Crystal, Space group, System, Theory, Remark, Mass-weighted lattice relaxation ΔQ between the 0 and -1 charge states [amu^½ Å], Maximum ionic displacement between the 0 and -1 charge states [Å]
monoclinic HfO2, P21/c, "interstitial Ru, net spin 0 μB at charge 0 and 1 μB at charge -1, in a metastable form at charge 0", HISS, one charge is never the lowest (negative U), 4.38, 0.53